Computed values

Compound; Functional; Energy barrier for the surface reaction from the adsorbed initial state [eV]
surface reaction CHC(O)O_ads → CO2_ads + CH_ads over Ru(10-11); RPBE//rev-vdW-DF2; 0.80